DFT results

the gas-phase reaction Ru(C2H5)Cp(CO)2 + SiH(OSiH3)3 → Ru(Si(OSiH3)3)Cp(CO)2 + C2H6, second reactant: a molecular model of a hydride; surface modeled: silica | ωB97M-V//ωB97X-D3(BJ) | Eckart tunnelling correction κ for the highest-energy TS at 100 °C 1.4 | Eckart tunnelling correction κ for the highest-energy TS at 200 °C 1.2 | Eckart tunnelling correction κ for the highest-energy TS at 300 °C 1.2 | Eckart tunnelling correction κ for the highest-energy TS at 400 °C 1.1